compound, space group, system, method, remark, result
the reaction Ta(CH3O)2(NH)* → Ta(CH3O)2N* + H* on N-terminated ε-TaN(10-11), -, -, r²SCAN+rVV10//rev-vdW-DF2, the same calculation in rev-vdW-DF2 missed its lab check, activation barrier from the adsorbed reactant 1.02 eV
"wurtzite GaN doped with 41.7% Sc on the cation sites, with the dopants aligned in continuous columns along the c axis", -, fully relaxed Ga₂₈Sc₂₀N₄₈ supercell, r²SCAN+rVV10, not checked against measurements, longitudinal sound speed along c at open circuit 7.11 km/s
gaseous CFI2⁻, -, "singlet, anion of: fluorodiiodomethyl radical", ωB97X-D3(BJ), -, zero-point energy 0.151 eV
PdSi (palladium monosilicide), #62, vacant Pd site (Vac_Pd), RPBE + dilute-defect thermodynamics, not checked against measurements, effective formation energy at low temperature (stoichiometric crystal) 0.75 eV
rutile-type TiO₂ with 2 Al and 1 Mo substituted on the Ti sublattice per 8-formula-unit cell, -, "most stable arrangement identified, unstressed, Imm2 (No. 44), ideal rutile frame with a ≤ b", PBEsol on r²SCAN+rVV10 geometries, not checked against measurements, mean Born effective charge of Ti along a 5.23 e; mean Born effective charge of Ti along b 5.23 e; mean Born effective charge of Ti along c 6.57 e; mean Born effective charge of Al along a 3.43 e; mean Born effective charge of Al along b 3.43 e; mean Born effective charge of Al along c 4.04 e
"amorphous mixed oxide of indium, gallium and zinc in the atomic proportions 2:1:2", -, "O atom (neighbours In at 2.05 Å (which has 5 O), In at 2.08 Å (5 O), In at 2.15 Å (6 O)), melt-quench model no. 3, without defects", r²SCAN ΔSCF, not checked against measurements; a learned potential made the glass, core-level O 1s binding-energy shift (relative to its element's mean in the defect-free film) -0.33 eV
interstitial hydrogen near the Si(001)/SiO₂ interface (model 2), -, "depth 0.1 Å in Si (interface 2), bonded to 2 Si in charge state +1 and to 1 Si in charge state -1", HSE, one site in one model; one charge is only metastable; this method missed its lab check, transition level above valence band of Si (0/-1) 1.19 eV; transition level below conduction band of Si (0/-1) -0.06 eV; transition level above valence band of amorphous SiO2 (0/-1) 4.92 eV; transition level below conduction band of amorphous SiO2 (0/-1) 2.56 eV
initially pristine α-Al₂O₃(0001) with HCl adsorbed at 0.7 nm⁻², -, simulation cell with a 1.37 nm² cross-section parallel to the surface, rev-vdW-DF2//r²SCAN+rVV10, -, shift of the vacuum level from the unmodified surface (against the potential deep in the slab) 0.63 eV
gas-phase reaction Al(OiPr)3 + H2S → Al(OiPr)2(SH) + iPrOH, -, -, ωB97M-V//PBE0-D3(BJ), not checked against measurements, reaction enthalpy at 298 K 27.8 kJ/mol; Gibbs energy of reaction at 298 K and 1 bar 15 kJ/mol; Gibbs energy of reaction at 500 K and 1 bar 4 kJ/mol; Gibbs energy of reaction at 700 K and 1 bar -8 kJ/mol
clean Mo(110), -, "reaction MoO2Cl2 → MoO2Cl* + Cl* at a full inhibitor layer of trimethoxy(propyl)silane (bound by Si(nPr)(OMe)3 → SiC5H13O2* + CH2O* + ½ H2; 2.0 per nm²), less one molecule per cell,, 1.54 nm² periodic slab, gas held at 10 Pa", transition-state theory on optB88-vdW//r²SCAN+rVV10, not checked against measurements; an unconfirmed saddle; with estimated vibrations, "Arrhenius activation energy of the reaction from the adsorbed state (400 °C) 0.30 eV; log10 of the rate constant of the reaction from the adsorbed state in s⁻¹ (400 °C) 11.0; log10 of the reverse rate constant in s⁻¹ (400 °C) 9.9; log10 of the forward rate per site in s⁻¹, ignoring the reverse reaction (400 °C) 4.2"
amorphous In-Zn oxide (In:Zn = 1:2), -, "O atom (bonded to 4 Zn; 2.90 Å from the defect) at interstitial H (charge +1; as a hydroxyl; nearest metals Zn at 2.4 Å, Zn at 2.6 Å, Zn at 2.6 Å, In at 2.7 Å and Zn at 2.8 Å)", LAK on r²SCAN geometries, such values missed their lab check; a learned potential made the glass, quadrupole coupling C_Q of ¹⁷O 2.20 MHz
SiMe3(NMe2) adsorbed on β-Si3N4(0001) with 6.0 OH and 6.0 NH per nm², -, "molecular adsorption, coverage 0.67 nm⁻²", RPBE-D3//r²SCAN+rVV10, "not checked against measurements; the surface is metastable, as it has a lower form", adsorption energy (negative if bound) -0.90 eV
3C-silicon carbide, -, "P interstitial (Pᵢ), atoms exchanged with reservoirs of the pure elements", rev-vdW-DF2 with HSE06 band edges, a lower state may be missing; not checked against measurements, formation energy with Fermi level in mid gap 8.01 eV; most stable charge with Fermi level in mid gap 2 e
AlN (aluminum nitride), -, "diffusion of Al-site Hf via Al vacancies, path: the lowest for long-range travel, charge -2", GGA-PBEsol, not checked against measurements, migration barrier 2.78 eV
intermediate in the aqueous oxidation of the Ge-Ge bond of GeH2F-GeH3 (a cluster model of germanium) by HO2⁻, -, "3 further explicit waters, etchant at 1 mol/L, multistep oxidation; at this point: adduct", ωB97M-V/SMD//B3LYP-D4, -, Ge-Ge Wiberg bond order (bond to the leaving group) 0.96; intrinsic atomic orbital charge on the central Ge 0.71 e; intrinsic atomic orbital charge on the leaving Ge 0.23 e; Ge-O Wiberg bond order (new bond) 0.45
gaseous MoHF5, -, name: pentafluorohydridomolybdenum, ωB97X-D3(BJ), -, zero-point energy 0.577 eV; lowest harmonic wavenumber 84 cm-1; highest harmonic wavenumber 2120 cm-1
gas-phase dissociative electron attachment e⁻ + GeH2(NCMe) → GeH(NCMe)⁻ (as loosely held pieces) + H, -, NCMe: acetonitrile, r²SCAN-D4//ωB97X-D3(BJ), not checked against measurements, thermochemical threshold energy at 0 K 1.86 eV
*CHNCC → *CCNC + *H on the Al/Co-terminated CoAl(110) facet, -, -, harmonic transition-state theory on optB88-vdW//rev-vdW-DF2, the same calculation in rev-vdW-DF2 missed its lab check on barriers; the program warned about an electronic state, "log10 of the forward rate constant in s⁻¹ (200 °C) 8.3; log10 of the forward rate constant in s⁻¹ (300 °C) 9.3; log10 of the forward rate constant in s⁻¹ (400 °C) 10.0; log10 of the backward rate constant in s⁻¹ (300 °C, per site at unit coverages) 6.2"
"Sn-doped m-Hf₀.₅Zr₀.₅O₂ (space group P21/c), 6.25 cat.% Sn, with uncompensated O vacancies at 3.12% of O sites", -, "stress-free, Hf₁₅Zr₁₅Sn₂O₆₂ SQS supercell, one configuration", r²SCAN+rVV10, not checked against measurements, Hill bulk modulus 168 GPa; Hill shear modulus 87 GPa
adsorbed CO on Ir(111), -, -, optB88-vdW//rev-vdW-DF2, the same calculation in rev-vdW-DF2 missed its lab check, "adsorption energy (negative if bound) -2.13 eV; formation energy (against CH4(g), H2O(g) and H2(g)) 0.50 eV"
a-InGaZnO₄ at a low density of 4.75 g/cm³, -, "Ga atom (neighbours O at 1.85, 1.85, 1.87 and 1.88 Å; nearest metal In at 3.06 Å; 3.54 Å from the defect) at an O vacancy holding one H (charge 0; as H on metal; the missing O was bonded to 2 In and 1 Ga; nearest metals Ga at 1.7 Å, In at 2.7 Å, Zn at 3.3 Å, Ga at 3.3 Å and In at 3.4 Å)", LAK on r²SCAN geometries, not checked against measurements; a learned potential made the glass; the isotropic part lacks core polarization, isotropic ⁶⁹Ga hyperfine coupling 75.6 MHz; principal ⁶⁹Ga hyperfine value (smallest in size) 73.4 MHz; principal ⁶⁹Ga hyperfine value (middle in size) 75.6 MHz; principal ⁶⁹Ga hyperfine value (largest in size) 77.7 MHz
gas-phase reaction e + Rh(OH)₃ → OH⁺ + Rh(OH)₂ + 2e, -, -, CCSD(T)//ωB97X-D3(BJ), not checked against measurements; a large triples correction, thermochemical threshold energy at 0 K 15.82 eV
α-quartz SiO2, P3221, "P on O's site, charge +1, spin 1, about C1 symmetry, nucleus: Si with 3 O at 1.58 to 1.60 Å and 1 P at 2.21 Å, 2.21 Å from the atom with the most spin", DD-PBE0 on HSE06 geometries, the ground state is unsure, net spin on the atom (in its Voronoi cell) 0.049 electrons
CH₂N adsorbed on Si-terminated MnP-type RhSi(011) (axes b < a < c), -, -, r²SCAN+rVV10//rev-vdW-DF2, the same calculation in rev-vdW-DF2 missed its lab check, "formation energy (against CH4(g), NH3(g) and H2(g)) 1.76 eV"